First-principles data

hcp La was studied in PBEsol, where its near-Fermi-level density of states (DOS, window half-width ≈ 0.2 eV) equals 1.832 states/eV per atom and its ⟨vF⟩ equals 3.403 10⁵ m/s.
ReRh intermetallic (P4/mmm) (+2% uniaxial deformation along [110]) was studied in PET-OMAD-S (machine-learned potential), where its V/N equals 14 Å^3/atom.
Within r2SCAN, scandium copper indium oxide (ScCu2InO4) (C2/m) (+0.75% uniaxial deformation along [001]) is found to have a V/N of 13 Å^3/atom.
Au2HgSn intermetallic (P-6m2) was studied in LDA, where its V/N equals 22 Å^3/atom.
lithium bismuth oxide (LiBiO3) (R-3c) was studied in HSE06@PBE, where its calculated minimum vertical band gap equals 1.511 eV. Experiment gives LiBiO3 (Pccn) an optical gap of 1.63 eV (diffuse reflectance).
Within LDA, TaSiC2 (R3m) (remark: doubtful: it includes the strain energy of another functional's geometry) is found to have a formation energy of 0.1 eV per atom.
sodium gold oxide (NaAuO2) (C2/m) was studied in r2SCAN, where its calculated band gap equals 1.5 eV.
Within LDA, paraelectric NbLiO3 (remark: doubtful: it includes the strain energy of another functional's geometry) is found to have a formation energy of -2.9 eV per atom. When NbLiO3 (hexagonal, R3c) is measured, the formation enthalpy is -1365.2 kJ/mol (298 K).
Within LDA, PbSn3O4 (Cm) (at 1 GPa) is found to have a mh* (harmonic average over directions) of 0.909 m₀.
Within PBEsol, Fe3MnPtNi intermetallic (P4mm) (-1.5% isotropic strain within the (001) plane) (remark: doubtful) is found to have a V/N of 11 Å^3/atom.
Within PBE, Al3As2Sb (P3m1) (remark: doubtful) is found to have an average high-frequency dielectric constant of 10.79 and a polarization-averaged long-wavelength refractive index of 3.285.
SnHf2GeO8 (Immm) (-0.5% isotropic strain within the (100) plane) was studied in PET-OMAD-S+D3(BJ) (machine-learned potential), where its V/N equals 11 Å^3/atom.
Within PBE0, Mg2SnSiSb4 (I-4) is found to have a calculated minimum vertical band gap of 2.037 eV.
Within HSE06, strontium cerium oxide (SrCeO3) (P3m1) (-1.5% isotropic strain within the (0001) plane) is found to have a calculated minimum vertical band gap of 3.638 eV.
Within HSE06@PBE, CdI2-type MgI2 (strained +1.12% in shear between [1-100] and [11-20]) is found to have a calculated minimum vertical band gap of 4.738 eV.
Within PBEsol, PtPdNi2 (C2/m) is found to have a lattice constant a of 8.488 Å, a unit-cell parameter b of 2.667 Å, a c lattice constant of 4.622 Å, a ρ of 13.52 g cm⁻³, a mean nearest-neighbor separation of 2.583 Å and an angle β between the conventional lattice vectors a and c of 100.4 degrees.
Within PBEsol, SiO2 (Ama2) (-2% isotropic strain within the (100) plane) is found to have a maximum distance from Si to its first-shell neighbors of 1.623 Å and a strain perpendicular to the (100) plane of 0.307 %.
Ga4Sb3P (P-43m) was studied in optB88-vdW, where its near-Fermi-level density of states (DOS, window half-width ≈ 0.2 eV) equals 0.019 states/eV per atom.
mercury bromide (HgBr) (I4/mmm) was studied in rev-vdW-DF2, where its formation energy equals -0.6 eV per atom. Experiment gives it a formation enthalpy of -0.5358 eV/atom (298 K).
A sheet of LiBr (+3.2% biaxial strain in its plane) was studied in PBE+D4, where its valence band maximum below the vacuum level equals 7.2 eV.
Fe2Co3Ni3 intermetallic (P4mm) was studied in PET-OMat-S (machine-learned potential), where its lowest zone-center optical phonon frequency (negative if imaginary) equals 148.2 1/cm.
Within r2SCAN, scandium indium aluminum oxide (ScInAl2O6) (P-3m1) is found to have a me* of 0.47 m₀.
Within PBEsol, hafnium titanium vanadium oxide (Hf2TiVO8) (Cm) is found to have a minimum first-shell distance around V of 1.665 Å and a maximum distance from V to its first-shell neighbors of 1.665 Å.
An atomically thin sheet of magnesium lead oxide (MgPb2O3) (constrained to the MgSn2O3 lattice) was studied in LDA, where its mean nearest-neighbor separation equals 2.052 Å, its separation of the outermost nuclei along the surface normal equals 2.787 Å and its avg. NN distance at the Pb site (4 neighbors) equals 2.278 Å.